Computed values

According to r2SCAN, the neutral point defect Ta_Zn in Ta1 Ti2 Zn6 in P6/mmm (vs. pure elements, 27 atoms/cell) has a ΔEf of 1.61 eV. At the PBEsol level, the neutral point defect V_Sn in C1 Ca1 La2 Sn1 in P4/mmm (vs. pure elements, 30 atoms/cell) shows a ΔEf of 3.52 eV. At the WC level, the neutral point defect V_O (3-fold site) in Ag1 N2 Na1 O4 in Fdd2 (vs. pure elements, 32 atoms/cell) (remark: doubtful: it includes the strain energy of another functional's geometry) shows a ΔEf of 2.56 eV. At the HSE06 level, a neutral O vacancy (site 2 of 3) in Mn3TeO8 in C2/m (36-atom cell, from the pure elements) (remark: not the ground state; doubtful: it includes the strain energy of another functional's geometry) shows a ΔEf of 3.03 eV. At the r2SCAN level, the neutral point defect Au_Ca in Au1 Ca1 La1 Sn1 in F-43m (vs. pure elements, 32 atoms/cell) shows a ΔEf of 1.38 eV. At the BLYP level, the neutral point defect V_N (site 4 of 4) in Al2 In1 N3 in R3 (vs. pure elements, 24 atoms/cell) (remark: doubtful: it includes the strain energy of another functional's geometry) shows a ΔEf of 5.84 eV. According to LDA, a neutral Al vacancy in LiTaCoAl in F-43m (32-atom cell, from the pure elements) (remark: doubtful: it includes the strain energy of another functional's geometry) has a ΔEf of 4.81 eV. According to SCAN+rVV10, the neutral point defect V_Ag in Ag1 Ca1 In1 Y1 in F-43m (vs. pure elements, 32 atoms/cell) (remark: doubtful: it includes the strain energy of another functional's geometry) has a ΔEf of 1.24 eV. According to rSCAN, a neutral Se vacancy (site 2 of 2) in Ge7S2Se2Te3 in Cm (56-atom cell, from the pure elements) (remark: doubtful: it includes the strain energy of another functional's geometry) has a ΔEf of 2.69 eV. According to PET-OMat-S (machine-learned potential), a neutral In vacancy (site 2 of 3) in Sr2AuIn3 in Cm (24-atom cell, from the pure elements) has a ΔEf of 1.16 eV. According to r2SCAN, a neutral H interstitial in Y2TaNbSi2 in P-4m2 (24-atom cell, from the pure elements) has a ΔEf of -1.05 eV. At the HSE06 level, the neutral point defect Hg_Cd (site 4 of 4) in Cd4 Hg3 Mg1 S8 in P3m1 (vs. pure elements, 48 atoms/cell) (remark: doubtful: it includes the strain energy of another functional's geometry) shows a ΔEf of 1.09 eV. At the PBEsol level, the neutral point defect K_i in Br6 K2 La1 Rb1 in R3 (vs. pure elements, 40 atoms/cell) shows a ΔEf of 0.13 eV. According to r2SCAN, the neutral point defect Au_Ag in Ag2 Au5 in P-1 (Ag-rich case, periodic cell with 28 atoms) has a ΔEf of 0.22 eV. According to HSE06+D3(BJ), the neutral point defect Cu_i in Bi3 S1 Sb1 Te5 in Cm (vs. pure elements, 30 atoms/cell) (remark: doubtful: it includes the strain energy of another functional's geometry) has a ΔEf of 0.75 eV. At the PBEsol level, the neutral point defect v_Ba (11-fold site) in Ba2 S4 V1 in P21/m (vs. pure elements, 28 atoms/cell) shows a ΔEf of 3.85 eV. According to PET-OMat-S (machine-learned potential), a neutral Mg-on-Cd antisite (site 2 of 2) in Mg5Cd3S8 in P-4 (32-atom cell, from the pure elements) has a ΔEf of -1.53 eV. According to PBEsol, the neutral point defect V_Si (next to 4 Ge) in ordered Ge3.5Si2.5C in R3m (vs. pure elements, 42 atoms/cell) has a ΔEf of 1.02 eV. At the r2SCAN+rVV10 level, the neutral point defect V_Al (site 2 of 3) in Al6 Ni5 Pt1 in P4/mmm (vs. pure elements, 48 atoms/cell) shows a ΔEf of 1.94 eV. According to LDA, a neutral Ga vacancy (site 1 of 3) in Ga3AlP2As2 in Pm (32-atom cell, from the pure elements) (remark: doubtful: it includes the strain energy of another functional's geometry) has a ΔEf of 4.36 eV. At the PET-OMat-S (machine-learned potential) level, the neutral point defect Bi_Ca in Bi1 Ca1 Cu1 in P31m (vs. pure elements, 27 atoms/cell) shows a ΔEf of 2.49 eV. According to HSE06+D3(BJ), a neutral Bi vacancy in Bi2Sb2SeTe5 in C2/m (30-atom cell, from the pure elements) (remark: doubtful: it includes the strain energy of another functional's geometry) has a ΔEf of 3.44 eV. At the HSE06 level, the neutral point defect Ni_Mn in Ca3 Mn1 Ni1 O6 in R-3c (vs. pure elements, 44 atoms/cell) (remark: not the ground state; doubtful: it includes the strain energy of another functional's geometry) shows a ΔEf of 2.82 eV. According to r2SCAN, the neutral point defect V_Al in Al1 Y4 Zn3 in Pmmm (vs. pure elements, 32 atoms/cell) has a ΔEf of 1.60 eV. At the r2SCAN+rVV10 level, a neutral In vacancy (site 1 of 2) in ScIn2Al2N5 in Cm (30-atom cell, from the pure elements) shows a ΔEf of 4.79 eV. At the r2SCAN+SOC level, the neutral point defect Y_i in Al9 Sr1 Y2 in R-3m (vs. pure elements, 48 atoms/cell) shows a ΔEf of 3.02 eV. At the r2SCAN level, the neutral point defect V_P in Ac2 Br1 H2 P1 in P-3m1 (vs. pure elements, 24 atoms/cell) shows a ΔEf of 4.53 eV. According to AM05, the neutral point defect V_Al in Al1 Cu2 In1 O4 in Pmma (vs. pure elements, 32 atoms/cell) (remark: doubtful: it includes the strain energy of another functional's geometry) has a ΔEf of 9.65 eV. At the LDA level, the neutral point defect C_i in Cu2 Ge2 Ni3 in R-3m (vs. pure elements, 28 atoms/cell) (remark: doubtful: it includes the strain energy of another functional's geometry) shows a ΔEf of 2.40 eV. At the PET-MAD-S 1.6 (machine-learned potential) level, the neutral point defect V_Se (next to 3 Hf) in a sheet of Hf2 Se6 Ta1 (vs. pure elements, 27 atoms/cell) shows a ΔEf of 3.18 eV. According to HSE06, the neutral point defect N_i in C3 Nb2 Zr1 in Immm (vs. pure elements, 30 atoms/cell) (remark: doubtful: it includes the strain energy of another functional's geometry) has a ΔEf of 3.20 eV. At the rMS-RPBEl level, the neutral point defect V_Ir (13-fold site) in Ge1 Ir3 in I4/mcm (Ir-rich case, periodic cell with 32 atoms) (remark: doubtful: it includes the strain energy of another functional's geometry) shows a ΔEf of 1.63 eV.